Within transition-state theory on HSE06-D3(BJ)//r²SCAN+rVV10, the reaction O-H* + Zr(NMe2)4 → O-Zr(NMe2)3* + HNMe2 (Zr(NMe2)4 = tetrakis(dimethylamido)zirconium) at a full inhibitor layer of acetic acid (bound by AcOH + OH* → C2H3O2* + H2O; 3.4 per nm²) on amorphous SiO2 surface with an OH density of 4.1 nm⁻² (lateral cell area 1.45 nm², under 10 Pa of gas) (remark: not checked against measurements; from a constrained structure, not a true saddle; one patch of a glass that a learned potential made; the slab has a lower form; with estimated vibrations) is found to have a log10(net TOF / s⁻¹) at 150 °C, without competing reactions of -8.9, a log10(net TOF / s⁻¹) at 250 °C, without competing reactions of -8.2 and a log10(net TOF / s⁻¹) at 350 °C, without competing reactions of -7.7.